Simulation summary

With HSE, we obtain for a neutral vacancy on the Sr sublattice (5-fold site) in O3SnSr (space group C222_1) (40-atom cell, from the pure elements) a defect formation energy of 9.01 eV.
Calculations on In substituting for W (site 1 of 2) in SnW2MoS8 (space group Pmm2) (1 in 4) with HSE06+D3(BJ) yield a substitution energy of 4.36 eV.
Calculations on Sr on the Ca site in CaF4Pd (space group I4/mcm) (1 in 4) with HSE (remark: doubtful: it includes the strain energy of another functional's geometry) yield a substitution energy of -0.10 eV.
With r²SCAN, we obtain for a neutral vacancy on the Al sublattice (next to 3 As and 1 Sb) in Al2As4In5Sb3 (space group Cm) (28-atom cell, from the pure elements) a defect formation energy of 3.33 eV.
With r²SCAN+SOC, we obtain for the (110) face of AgAu4Nb (space group P4/mmm) (8.1 Å film) (remark: doubtful: it includes the strain energy of another functional's geometry) a surface energy of 1.37 J/m2.
With B1WC, we obtain for a neutral vacancy on the P sublattice (7-fold site) in Ca3Cu2Mg2P4 (space group P-3m1) (33-atom cell) a computed widest gap near the Fermi level of 0.536 eV and a computed gap between filled and empty levels of 0.000 eV.
Calculations on neutral antisite Ga on the As sublattice in AsGa4N3 (space group Pm) (32-atom cell, from the pure elements) with GGA-PBEsol yield a defect formation energy of 0.47 eV.
With r²SCAN, we obtain for the (100) face of BaCo2Ga5 (space group Immm) (6.1 Å film) a work function of 3.55 eV.